## low-density a-InGaZnO₄ (ρ = 4.75 g/cm³), O atom (bonded to 1 In and 2 Zn; 3.21 Å from the defect) at an O vacancy (charge 0; the missing O was bonded to 3 In; nearest metals In at 1.9 Å, In at 2.0 Å, In at 3.0 Å, Zn at 3.3 Å and In at 3.6 Å)
r2SCAN results
remark: such values missed their lab check; a learned potential made the glass
quadrupole coupling C_Q of ¹⁷O: 5.96 MHz
field-gradient asymmetry η: 0.20